When the ligand transfer O* + NbCl5 → O-NbCl4* + Cl*, which hands Cl to a top Zr atom (originally bonded to 6 O) on clean m-ZrO2(-111) (A = 1.33 nm² per surface cell) is calculated with RPBE//r2SCAN+rVV10 (remark: not checked against measurements), the initial-state adsorption energy E_ads (negative values indicate binding) is -1.09 eV and the reaction energy ΔEr from the isolated reactants to the product is -1.12 eV.

We ran HSE06-D3(BJ)//r2SCAN+rVV10 with a ωB97M-V cluster correction on the etch step (*O)SiF3 + HCl(g) → *OH + SiClF3(g) (HCl breaking the last Si-O back bond; once the site has reacted with 1 HF) on a-SiO2 with a surface fluorine concentration of 4.1 at./nm² (Si center with bond distances of 1.56, 1.57 and 1.57 Å to F and 1.61 Å to O before reaction, 1.61 Å bond cleaved, 1.45 nm² simulation cell) (remark: not checked against measurements; one patch of a glass that a learned potential made; one site of one small amorphous model; the surface is metastable, as it has a lower form) and found that its binding energy of the reactant to the surface (negative if bound) is -0.18 eV, its ΣE(isolated products) − ΣE(isolated reactants) is 0.29 eV, its reaction energy before product desorption (relative to isolated reactants) is -0.08 eV and its E_des of the gaseous product is 0.37 eV.

We ran ωB97M-V//r2SCAN+rVV10 on the reaction C3H8(g) → CH(CH3)2* + H* (dissociative adsorption; CH(CH3)2 goes to the Si atom and H to the C atom) at an atom of a step's edge and a top atom bonded to it (bare Si and bare C) on otherwise hydrogen-terminated 4H-SiC(000-1) surface with steps one bilayer high (lateral cell area of 2.62 nm²) (remark: not checked against measurements) and found that its binding energy before reaction (negative if bound) is -0.45 eV and its overall reaction energy, from the separated reactants to the product is -2.43 eV.

When the reaction CH3(g) + H* → CH4(g) (abstraction by a radical) at a surface Si atom on H-terminated Si(110) (lateral cell size 1.25 nm²) is calculated with RPBE//r2SCAN+rVV10 (remark: not checked against measurements), the initial-state adsorption energy ΔE_ads (negative if energetically favourable) is 0.06 eV, the final-state energy with the by-product desorbed, referenced to the isolated reactants is -1.32 eV, the reaction energy ΔEr before product desorption, referenced to the separated reactants is -1.27 eV and the energy of desorption of the volatile reaction product is -0.05 eV.

When the reaction N-H* + SiH2Cl2 → N-SiH2Cl* + HCl (first ligand exchange) on NH2/NH-terminated β-Si3N4(0001) (6.0 NH2 nm⁻², 6.0 NH nm⁻²) (lateral cell area of 1.50 nm²) is calculated with RPBE//r2SCAN+rVV10 (remark: not checked against measurements), the binding energy before reaction (negative if bound) is 0.47 eV, the energy change on going from the separated reactants to the separated products is 0.42 eV, the overall reaction energy at the best site found, separated reactants to separated products is 0.36 eV, the energy of the adsorbed products relative to the separated reactants, before desorption is 0.48 eV and the desorption energy of the volatile product is -0.05 eV.

We ran HSE06-D3(BJ)//r2SCAN+rVV10 on the etch step (*Ge)(*GeH)(*Si)Si(OH) + H2O(g) → (*Ge)(*GeH)Si(OH)2 + *SiH (H2O breaking the Si-Si back bond) on Si0.5Ge0.5(100)-(2×1), with one H on each dimer atom (at the Si that starts bonded to O at 1.66, Si at 2.36, Ge at 2.40 and Ge at 2.47 Å, whose 2.36 Å bond breaks, 1.22 nm² cell) (remark: not checked against measurements; one random arrangement of the alloy) and found that its binding energy of the reactant to the surface (negative if bound) is -0.49 eV, its energy of the product state with respect to the non-interacting reactants is -0.34 eV and its reaction energy E_rxn of product formation at the best site located, referenced to infinitely separated reactants is -0.38 eV.

When the reaction ZnEt2 → ZnEt* + Et* (dissociative adsorption) on bare Mo(110) (1.12 nm² cell) is calculated with rev-vdW-DF2//r2SCAN+rVV10 (remark: not checked against measurements), the binding energy before reaction (negative if bound) is -1.67 eV, the overall reaction energy, from the separated reactants to the product is -2.46 eV and the E_rxn at the most stable site found (product vs. separated reactants) is -2.57 eV.

We ran RPBE//r2SCAN+rVV10 on the ligand transfer Cl* + Al(CH3)3 → CH3* + AlCl(CH3)2, which hands CH3 to a top Hf atom (originally bonded to 4 O and 3 Cl) on chlorinated monoclinic HfO2(-111), with 9.2 Cl per nm² (1.31 nm² cell) (remark: not checked against measurements; includes the strain of a crowded layer) and found that its initial-state adsorption energy E_ads (negative values indicate binding) is 0.12 eV.

We ran rev-vdW-DF2//r2SCAN+rVV10 on the reaction Si3H8(g) → SiH(SiH3)2* + H* (dissociative adsorption) at neighbouring atoms of two dimers in one row (bare Ge and bare Ge) on clean Ge(001)-2x1 (lateral cell area of 2.56 nm²) (remark: not checked against measurements) and found that its binding energy before reaction (negative if bound) is -0.63 eV and its overall reaction energy, from the separated reactants to the product is -1.41 eV.

We ran HSE06-D3(BJ)//r2SCAN+rVV10 on the ligand transfer F* + SiHCl(CH3)2 → Cl* + SiHF(CH3)2, which hands Cl to a top Al atom (originally bonded to 4 F and 2 O) on glassy AlOF (A = 1.39 nm² per surface cell) (remark: not checked against measurements; one site of one small amorphous model; the starting site has a lower form) and found that its initial-state adsorption energy E_ads (negative values indicate binding) is -0.86 eV, its energy change of reaction, separated reactants to products after desorption is -0.11 eV, its ΔE from separated reactants to adsorbed products, prior to desorption is -1.27 eV and its energy to desorb the gaseous product is 1.16 eV.

When the reaction NH2* + H2S → SH* + NH3 (surface group's replacement) on NH2/H-terminated GaN(10-10), with one NH2 per surface Ga and one H per surface N (lateral cell area of 0.99 nm²) is calculated with RPBE//r2SCAN+rVV10 (remark: not checked against measurements), the binding energy before reaction (negative if bound) is 0.03 eV, the energy change on going from the separated reactants to the separated products is -0.44 eV, the overall reaction energy at the best site found, separated reactants to separated products is -0.58 eV, the energy of the adsorbed products relative to the separated reactants, before desorption is -0.32 eV and the desorption energy of the volatile product is -0.12 eV.

When the etch step CHF3(g) → CF2 (near the surface, with no covalent bond to it) + F (on 1 Ti) + H (on 1 O) (CHF3 breaking its C-F bond) on bare anatase TiO2(001) (A = 1.28 nm² per surface cell) is calculated with RPBE//r2SCAN+rVV10 (remark: not checked against measurements), the initial-state adsorption energy E_ads (negative values indicate binding) is 0.09 eV and the reaction energy ΔEr from the isolated reactants to the product is 0.43 eV.

When the reaction GaMe3 → GaMe2* + Me* (dissociative adsorption) on non-crystalline InGaZnO4 with an adsorbate-free surface (lateral cell size 1.16 nm²) is calculated with RPBE//r2SCAN+rVV10 (remark: not checked against measurements; one patch of a glass that a learned potential made), the initial-state adsorption energy ΔE_ads (negative if energetically favourable) is -0.36 eV, the ΔE from reactants at infinite separation to product is -0.65 eV and the reaction energy (from the separated reactants to the product, at the best site found) is -1.40 eV.